Within r2SCAN meta-GGA, HfTaCd [P4/nmm] (on the lattice of HfTaAg) is found to have an electron-phonon resistivity at 300 K of 37.4 uOhm cm. orthorhombic Zr2AuAg [Pmm2] (in the Zr2AuZn lattice) was studied in DFT (PBEsol), where its electron-phonon resistivity at 300 K equals 37.9 uOhm cm. orthorhombic TaWV2P4 [Fmm2] was studied in DFT (PBEsol), where its electron-phonon resistivity at 300 K equals 22.8 uOhm cm. Within DFT (PBEsol), trigonal ZrVN [P3m1] is found to have an electron-phonon resistivity at 300 K of 49.0 uOhm cm. MgPt6Cu [Fm-3m] was studied in r2SCAN meta-GGA, where its electron-phonon resistivity at 300 K equals 11.1 uOhm cm. orthorhombic Zr2ZnIn [Cmmm] was studied in r2SCAN meta-GGA, where its electron-phonon resistivity at 300 K equals 26.4 uOhm cm. trigonal Mg3Cu2 [P-3m1] (in the Mg3Zn2 lattice) was studied in r2SCAN meta-GGA, where its electron-phonon resistivity at 300 K equals 9.3 uOhm cm. Within r2SCAN meta-GGA, CaF2-type NiSi2 is found to have an electron-phonon resistivity at 300 K of 11.5 uOhm cm. When NiSi2 (Fm-3m) is measured, the resistivity is 50 μΩ cm. rhombohedral In2NAs [R3m] (in the In2NP lattice) was studied in r2SCAN meta-GGA (remark: doubtful), where its electron-phonon resistivity at 300 K equals 92.0 uOhm cm. trigonal ordered Ba0.5Sr0.5ZnSi0.5Sn0.5 [P3m1] was studied in r2SCAN meta-GGA (remark: doubtful), where its electron-phonon resistivity at 300 K equals 74.5 uOhm cm. Within r2SCAN meta-GGA, trigonal CaLaIr [P3m1] (in the SrLaIr lattice) is found to have an electron-phonon resistivity at 300 K of 54.8 uOhm cm. Zn2Sc2Zr [I4/mmm] (on the lattice of Mg2Sc2Zr) was studied in r2SCAN meta-GGA, where its electron-phonon resistivity at 300 K equals 83.6 uOhm cm.